DFT results

formula & space group & system & observed & method & remark & magnetic moment [Bohr magnetons per atom] \\
\hline
Co$_{8}$Fe$_{4}$AlSi$_{3}$ & Pm-3m & -3% biaxial strain in the (001) plane & - & GGA-PBEsol & - & 1.22 \\
SrVO$_{2}$H & P4/mmm & - & - & GAM & - & 0.00 \\
ε-Fe$_{3}$Ge & - & - & saturation moment per atom 1.43 μB (Ni3Sn type) & GGA-PBEsol & - & 1.54 \\
NpAsTe & P4/nmm & +1% uniaxial strain along [001] & - & HSE & - & 1.16 \\
CeZnIn & P6$_{3}$/mmc & - & - & r²SCAN & - & 0.50 \\
BaCo2H6 & P6/mmm & - & - & rSCAN & - & 0.31 \\
Ti$_{2}$Mn$_{2}$Co$_{2}$AlGe & P-4m2 & on the lattice of Ti2Mn2Ir2AlGe & - & r²SCAN & doubtful & 0.97 \\
Hf$_{2}$MnFe$_{3}$ & R-3m & - & - & r²SCAN & - & 1.20 \\
FeWO4Cl & Pmmn & spins up-down-up-down & - & rev-vdW-DF2 & - & 0.00 \\
MnCu$_{4}$ZnGaSn & P4/mmm & - & - & TM & - & 0.47 \\
Ag$_{4}$Au$_{5}$Mn & P2/m & - & - & r2SCAN+rVV10 & not the ground state & 0.44 \\
CuMn$_{2}$Se$_{4}$ & C2/m & - & - & DFT-LDA & doubtful: the result may owe much to the strain of another method's geometry & 0.94 \\
HfFe2Al & Fm-3m & +1% uniaxial strain along [110] & - & r²SCAN & - & 0.92 \\
Co2PtNi & P4/mmm & - & - & PBEsol+SOC & - & 1.13 \\
NiGeO3 & R32 & R32 order with 88% unlike pairs & - & HSE & not the ground state & 0.40 \\
Cs$_{3}$OsO$_{4}$ & I4/mmm & - & - & WC & - & 0.12 \\